According to r²SCAN with HSE06 band edges, the chlorine interstitial (Cl_i) in Al7ScN8 [Cm] (ordered alloy) (remark: a lower state may be missing; not converged with the cell's size; a charge may not be stable; the host's gap may be too narrow; the guest may have taken a host atom's site) has an E(+2/+1) - E_VBM of 2.07 eV and an E_CBM - E(+2/+1) of 3.28 eV.

According to transition-state theory on HSE06-D3(BJ)//r²SCAN+rVV10, AsH3 adsorbed on H-terminated Si(110) (one H per top-layer Si atom) (lateral cell area 1.25 nm², under 10 Pa of gas) (remark: not checked against measurements) has a log10 of the equilibrium fractional coverage of the molecular (non-dissociated) precursor state at 250 °C, ignoring its reactions of -8.3.

At the ωB97M-V/C-PCM//B3LYP-D4 level, aqueous acid attack by H3O⁺ on cluster-modeled SiO2 (Si(OH)3-OSiH3) with hydrolytic Si-O bond rupture (plus 2 explicit H2O, etchant conc. 1 M, proceeding associatively) (remark: this method missed its lab check; probably too high, as the hydronium must stay beside the bond) shows a Gibbs free energy barrier at 25 °C (largest rise from the reactants or any preceding minimum) of 75.4 kJ/mol and a log₁₀(k_TST/s⁻¹) per bond (25 °C, [etchant] = 1 M) of -0.4.

According to r²SCAN with half a core hole, an O atom (neighbours Zn at 1.92 Å (which has 5 O), In at 2.00 Å (5 O), In at 2.06 Å (6 O)) in amorphous mixed oxide of indium, gallium and zinc in the atomic proportions 4:1:1 (no defects, quench #2, broadening = 1 eV, energy calibrated to expt. ZnO peak) (remark: such values missed their lab check; a learned potential made the glass) has an E_onset (O K-edge, σ = 0.25 Mb) of 531.47 eV, a normalized first moment of the O K-edge XAS spectrum over 528–548 eV of 538.92 eV, an oxygen K-edge absorption peak energy (1st of 2 peaks) of 535.7 eV and an energy of the 2nd of 2 peaks in the O K-edge XANES of 544.1 eV.

According to scalar-relativistic LDA, the C + Zn system (two neutral atoms in free space) (lowest potential curve found, separated-atom asymptote set to zero) (remark: not checked against measurements) has an interatomic potential at 0.9 Å of 41.46 eV, an interatomic potential at 1 Å of 25.56 eV, an interatomic potential at 1.1 Å of 15.29 eV, an interatomic potential at 1.2 Å of 8.580 eV, an interatomic potential at 1.3 Å of 4.246 eV and an interatomic potential at 1.4 Å of 1.505 eV.

At the scalar-relativistic Hartree-Fock level, an isolated pair of neutral Na and Al atoms (lowest electronic state found, relative to the separate atoms) (remark: not checked against measurements) shows an interatomic potential at 0.35 Å of 966.5 eV, an interatomic potential at 0.4 Å of 693.1 eV, an interatomic potential at 0.45 Å of 516.9 eV, an interatomic potential at 0.5 Å of 400.5 eV, an interatomic potential at 0.6 Å of 264.7 eV and an interatomic potential at 0.7 Å of 159.7 eV.

According to r²SCAN+rVV10//rev-vdW-DF2, SiH3CH3 on Co/Si-terminated CoSi(100) (remark: the same calculation in rev-vdW-DF2 missed its lab check on binding energies; the slab's lower magnetic state isn't used) has a harmonic ΔG_ads at 200 °C, 10 Pa of -0.27 eV, a harmonic ΔG_ads at 300 °C, 10 Pa of -0.03 eV and a harmonic ΔG_ads at 400 °C, 10 Pa of 0.22 eV.

According to PBEsol ΔSCF on r²SCAN+rVV10 geometries, a surface O atom (bonded to H and Ga, and to Ga of the adsorbate; donating an H bond to O; level with the adsorbate-free surface's top heavy atom) beside intact adsorbed GaMe3 on amorphous InGaZnO4 with 6.9 OH per nm² (coverage 0.86 per nm²) (remark: its lab check passed, but had no case like this; one small patch, and a learned potential made the glass; the surface is metastable, as it has a lower form; at best metastable, as a reacted form is lower) has an O 1s core-level binding energy (CLBE, from the surface's pre-adsorption vacuum level, aligned to one measured peak) of 536.75 eV and an O 1s core-level shift with respect to the substrate line of 2.11 eV.

According to RPBE ΔSCF on r²SCAN+rVV10 geometries, an S atom (bonded to H and C, and to Ti of the surface) of intact adsorbed MeSH on clean (100) surface of TiN (surface concentration Γ = 0.86 nm⁻²) (remark: not checked against measurements) has a core-level S 2p3/2 binding-energy shift (relative to S bonded to H and C in gaseous MeSH, after adding the adsorbate-free surface's work function) of -2.54 eV.

According to PBEsol (partly with r²SCAN force constants) + T-matrix, boron-site germanium (GeB) in zinc-blende BP (net charge +1 e) (remark: not checked against measurements; from a small supercell, whose images affect the defect strongly) has a resonance frequency for phonon scattering of 4.7 THz.

According to HSE06 on r²SCAN geometries, an H atom (neighbours Zn at 1.79 Å (which has 4 O), Zn at 1.90 Å (3 O), Zn at 2.21 Å (4 O); nearest O at 2.42 and 2.47 Å) with the most spin in its sphere at interstitial H (charge 0; as H on metal; nearest metals Zn at 1.8 Å, Zn at 1.9 Å, Zn at 2.2 Å, Zn at 2.6 Å and Zn at 2.8 Å) in non-crystalline Ga-Zn oxide of metal composition Ga:Zn = 1:1 (remark: a learned potential made the glass; the structure isn't a minimum in HSE06; this form is never the stable one in HSE06) has a Fermi contact term of the ¹H hyperfine interaction of 858 MHz, a ¹H A-tensor principal value (smallest by absolute value) of 855 MHz, a ¹H hyperfine interaction along the principal axis of second-strongest coupling of 857 MHz and a ¹H HFCC (largest-magnitude principal component) of 861 MHz.

At the LDA level, wurtzite AlN with Be on 6.25% of the cation sites and compensating vacancies on 2.08% of the N sites (stress-free, one quasi-random Al45Be3N47 cell, single domain) (remark: not checked against measurements) shows an elastic constant C11 of 370 GPa, an elastic constant C12 of 137 GPa, an elastic constant C13 of 110 GPa, an elastic constant C33 of 343 GPa and an elastic constant C44 of 109 GPa.

At the ωB97M-V//ωB97X-D3(BJ) level, the gas-phase dissociation ScH(vinyl)2⁻ (rearranged) → Sc(vinyl)2 + H⁻ (remark: not checked against measurements) shows an E_diss at 0 K of 2.88 eV.

At the r²SCAN + a Boltzmann size-effect model level, fluorite-type CoSi2 [Fm-3m] ((110) top surface, current along [1-10], single crystal with fully diffuse surfaces) (remark: not checked against measurements; its bulk resistivity comes from a calculation that missed its lab check) shows a ρ_film (5 nm, 295 K) of 17.5 μΩ-cm, a ρ_film (10 nm, 295 K) of 13.2 μΩ-cm and a ρ_film (20 nm, 295 K) of 10.9 μΩ-cm.

According to LDA on r²SCAN+rVV10 geometries, a shorted capacitor of wurtzite AlN (0001) between Rh(110) electrodes (8 cation planes thick, fcc Rh strained to fit the film, abrupt single-domain model) (remark: the same calculation in HSE06 missed its lab check) has an E_C − E_F at the interface that the polarisation points away from of 3.14 eV, an E_C − E_F at the interface that the polarisation points towards of 2.19 eV, a hole injection barrier at the electrode from which the polarization points away of 1.15 eV and a depth of the valence-band maximum below the electrode Fermi level (P toward the interface) of 2.10 eV.

At the ωB97X-D3(BJ) level, the product complex of the gas-phase reaction Si(CH3)2(N(CH3)2)2 + Si(OH)(NH2)3 → Si(CH3)2(N(CH3)2)(OSi(NH2)3) + HN(CH3)2 (singlet; second reactant: a molecular model of a silanol on nitride; surface modeled: silicon nitride) shows a ΔS(298 K, 1 bar) relative to separated reactants of -178.7 J/(mol K) and an overall charge on the first reactant's atoms by Hirshfeld (stockholder) partitioning of 0.11 e.

At the PBEsol level, O interstitial in a TiN(001)/amorphous SiO2/TiN(001) stack with 1.7 additional O per nm² (d = 1.8 Å from the electrode's outermost plane, interface 2, 8.6×10¹³ cm^-2) (remark: one site in one model) shows a Bader electron transfer from the defect to the electrode of -1.22 and a Bader charge of the O atom of -1.38 e.

At the PBE0-D3(BJ)/SMD//B3LYP-D4 level, the aqueous cleavage of the Si-H bond of SiH3-H by water (3 further explicit waters, in pure water, direct path with no adduct) (remark: this method missed its lab check) shows a Gibbs free energy of the reactant complex relative to the separated reactants at 25 °C of 15.6 kJ/mol, a Gibbs free energy of activation for Si–O bond formation, Si–H bond cleavage and 4 H transfers at 25 °C relative to the separated reactants of 117.8 kJ/mol and a product-complex free energy at 25 °C, referenced to the free reactants of -35.6 kJ/mol.

According to ωB97M-V//ωB97X-D3(BJ), gaseous MoF2(OH) (name: difluoro(hydroxo)molybdenum) has a Mo 4d character of the vertically ionized orbital of 78 %, a F 2p character of the vertically ionized orbital of 18 % and an RMS radius of the vertically ionized orbital of 1.2 Å.

At the HSE06 on r²SCAN+rVV10 geometries level, tetragonal Hf0.5Zr0.5O2 (P42/nmc) (film constrained in plane to the (111) net of the polar phase, biaxially strained by 0%, own lowest-energy orientation, alloy modeled by one Hf16Zr16O64 SQS) (remark: not checked against measurements) shows a HOMO offset relative to the polar Pca2_1 film, with levels aligned at the anions of -0.18 eV and a ΔE_CBM vs polar Pca21 film (anion alignment) of 0.04 eV.

According to ωB97M-V//ωB97X-D3(BJ), the gas-phase dissociation Rh(MeCp)(cod)⁺ → Rh(cod)⁺ + MeCp (cod: 1,5-cyclooctadiene) (remark: not checked against measurements) has an E_diss at 0 K of 3.46 eV.

At the r²SCAN+SOC + Boltzmann transport with a constant mean free path level, Ga3Au6Sr2 [R-3c] (relaxed using the r2SCAN functional) (remark: the same calculation in r2SCAN missed its lab check) shows a single-band carrier concentration at 295 K from the absolute value of the mean R_H of 0.686 ×10²² cm⁻³ and a Hall mobility at 295 K divided by the mean free path in nm of 3.08 cm² V⁻¹ s⁻¹.

At the HSE06 at r²SCAN's lattice level, interstitial oxygen (O_i) in monoclinic ZrO2 [P21/c] (charge 0, at a 3-fold site of O, C1 symmetry, local vibrational mode: the only one, mainly a stretch of O-O) (remark: its lab check passed, but had no case like this) shows a harmonic frequency of 1008 1/cm.

According to transition-state theory on optB88-vdW//r²SCAN+rVV10, the reaction RuO4 → RuO3* + O* at a full inhibitor layer of diethyl sulfide (bound by Et2S → C4H9S* + ½ H2; 2.7 per nm²) on pristine Cu(111) (lateral cell area 1.48 nm², under 10 Pa of gas) (remark: not checked against measurements; from a constrained structure, not a true saddle; the inhibitors move aside, over an unknown barrier; with estimated vibrations) has an Arrhenius activation energy for reaction from the adsorbed state (250 °C) of 0.76 eV, a common logarithm of the forward reaction rate coefficient (per second, from the adsorbed state) at 250 °C of 5.9, a log10 of the rate constant of the reverse reaction in s⁻¹ at 250 °C of 11.4 and a log10 of the forward rate per site in s⁻¹ at 250 °C, ignoring the reverse reaction of 4.2.